Simulation summary

With r2SCAN+rVV10, we obtain for the reaction Si-CH3 + H2 → Si-H + CH4 of one molecule with one Si-CH3 bond in organosilicate glass (SiCOH) with two methyl groups to three Si (modelled as Si27C18O45H54) (at one 1.84 Å bond picked for a low product, with the attacked Si bonded to 3 O and 1 C, and the leaving C to 3 H and 1 Si at angles of 107°, 112° and 113° to the bond, with the molecule beside it, before it reacts) (remark: the glass is a bond-switching model) a Si–C distance (attacked atom to leaving atom) of 1.84 Å, a distance between the attacked Si and the attacking H of the molecule of 3.39 Å, a distance between the attacking H of the molecule and the transferred H of 0.74 Å and a distance between the leaving C and the transferred H of 3.35 Å.

Calculations on the reaction Si-CH3 + H2S → Si-SH + CH4 of one molecule with one Si-CH3 bond in Si₃₆N₂₂C₂₈H₅₄ model of a-SiCN:H at 39 at% H (at one 1.87 Å bond picked for a low product, with the attacked Si bonded to 2 N and 2 C, and the leaving C to 3 H and 1 Si at angles of 109°, 110° and 114° to the bond, with the molecule beside it, before it reacts) with r2SCAN+rVV10 (remark: the glass is a bond-switching model) yield a Si–C distance (attacked atom to leaving atom) of 1.88 Å, a Si···S separation of the attacked centre and the guest molecule's S of 4.86 Å, a distance of the transferred hydrogen atom from the molecule's sulfur atom of 1.34 Å and a distance between the leaving C and the transferred H of 2.76 Å.